DFT results

crystal  space group  case  functional  remark  result
PbIn2O4  Pnma  -  r²SCAN+rVV10  -  density 8.84 g cm⁻³; atomization energy per atom 4.52 eV atom⁻¹
Zn15In2P12  F222  -  r²SCAN  -  net magnetization 0.00 μ_B/atom
ScSiTe3  R-3  -  HSE  -  computed E_g (direct) 1.80 eV; density 4.56 g cm⁻³; energy relative to the most stable decomposition products -35 meV/atom
LiGaAlSiSb  R3m  -  r²SCAN  -  density 3.87 g cm⁻³; energy relative to the most stable decomposition products 57 meV/atom; atomization energy per atom 3.27 eV atom⁻¹
ScIr3B  Pm-3m  -  r²SCAN, from the optical spectrum  -  Drude plasma frequency 4.05 eV
La4AlS3  Pm-3m  (3 1 0) face  GGA-PBEsol  -  specific surface energy 0.91 J m-2
LuIr2Be2  I4/mmm  -  r²SCAN  -  formation energy from the elements -0.60 eV atom⁻¹
Ac2Be2O5  C2/c  -  r²SCAN  -  incompressibility 146 GPa
RhWO4  Cmmm  -  r²SCAN+U  -  density 8.86 g cm⁻³; energy relative to the most stable decomposition products 60 meV/atom
V4ReSi3  I4/mcm  -  r²SCAN  -  incompressibility 224 GPa
Rb3Y2ScSe2S4  P-3m1  -  r²SCAN  -  net magnetization 0.00 μ_B/atom
Pb8MnTi7O24  P4mm  -  r²SCAN  -  incompressibility 74 GPa
ThAl4C4  P-3m1  (01-11) face  r²SCAN  -  specific surface energy 1.25 J m-2
Ag4Mn3PdO6  C2/m  -  r²SCAN  -  shear modulus 40 GPa; E 110 GPa
Ag6Ge4Si6P12S  I-43m  (1 1 0) face  r²SCAN  may be polar  specific surface energy 0.85 J m-2
ordered CsInTe0.5S1.5  C2/c  -  r²SCAN+rVV10  -  density 4.30 g cm⁻³; energy relative to the most stable decomposition products 6 meV/atom; atomization energy per atom 3.46 eV atom⁻¹